formula	symmetry	theory	remark	net magnetic moment [μB/atom]
BiPt5Se3	Pc	r2SCAN	-	0.00
TeSe2	P-3m1	vdW-DF-cx	-	0.00
AlNb3O8	P-4m2	r2SCAN	the magnetic order is undecided	0.12
Th2FeB10	Pbam	r2SCAN	-	0.00
YAlO3 (yttrium orthoaluminate)	Pnma	r2SCAN	-	0.00
SrOs4B4	P4_2/n	r2SCAN	the magnetic order is undecided	0.08
LiScBi	F-43m	r2SCAN	-	0.00
CsSrSbO3	P2_13	r2SCAN	-	0.00
TmGaSi	P-6m2	r2SCAN	4f moments left out	0.00
CuAl5O8	F-43m	r2SCAN	-	0.00
Cu3Co2AlO6	C2/m	r2SCAN+U	-	0.00
LaCoTeO6	P312	r2SCAN	-	0.00
YCuPO	P4/nmm	r2SCAN	-	0.00
Tl2CuZnScSe4	R3m	r2SCAN	-	0.00
Zn4GeO6	I-42d	HSE06	-	0.00
Be2SiCN4	I-42m	r2SCAN	-	0.00
W5ReC6	P-62m	r2SCAN	-	0.00
NiTe2 (nickel ditelluride)	Pnma	PBEsol	-	0.00
Mg2CdAs2	I4_1/acd	r2SCAN	-	0.00
Sc6FeInTe	P-6	PBEsol	-	0.00
CaDy16HfSe8S19	Cm	r2SCAN	4f moments left out	0.00
μ-W6Fe7	-	r2SCAN	-	0.00
PtGe2O6	P4_2/mnm	r2SCAN	-	0.00
YS2	C2/m	r2SCAN	-	0.00